Computed values

crystal & symmetry & functional & energy of formation [eV per atom] \\
\hline
triclinic GaKGe2S6 & P1 & r2SCAN+rVV10 & -0.78 \\
orthorhombic ZrCuCsTe3 & Cmcm & r2SCAN+rVV10 & -0.98 \\